Simulation summary

When bulk θ (C2/m) Al2O3 is calculated with r2SCAN+rVV10 (remark: not checked against measurements), the volume per cation is 23.25 Å³ and the energy relative to the bulk α (corundum, R-3c) phase is 76.9 meV per cation.

When bulk non-polar orthorhombic (Pbcn) ZrO2 is calculated with r2SCAN+rVV10 (remark: not checked against measurements; the Pbcn crystal isn't quite a minimum), the volume per cation is 36.59 Å³ and the energy relative to the bulk monoclinic (P21/c) phase is 142.5 meV per cation.